DFT results

Within PBEsol ΔSCF on r²SCAN+rVV10 geometries, a C atom (in CO; bonded to O, and to O and Si of the surface) of reacted CO (inserted into a surface Si-O bond) on dehydrated amorphous SiO2 with strained, exposed Si sites and 1.4 free OH/nm² (adsorbed at an areal density of 0.69/nm²) (remark: its lab check passed, but had no case like this; one small patch, and a learned potential made the glass; the surface is metastable, as it has a lower form; other products may be lower; less sure, as electrons probably drifted into a level that the hole pulls down) is found to have a core-level C 1s binding energy (from the vacuum level of the adsorbate-free surface, calibrated to one measured line) of 294.34 eV.